We ran r2SCAN+rVV10//rev-vdW-DF2 on the reaction SiHN(C(CH3)(NCH3))(CH3)* → Me-amd* + SiH* on Ru(0001) (Me-amd: N,N'-dimethylacetamidinate) (remark: the same calculation in rev-vdW-DF2 missed its lab check) and found that its transition-state energy relative to the adsorbed reactant is 0.33 eV.

We ran r2SCAN+rVV10//rev-vdW-DF2 on formation of cyclo[C(CHC)CCCHCHCH]* and H* from cyclo[C(CHCH)CCCHCHCH]* on the Mo(321) facet (remark: the same calculation in rev-vdW-DF2 missed its lab check) and found that its transition-state energy relative to the adsorbed reactant is 0.49 eV.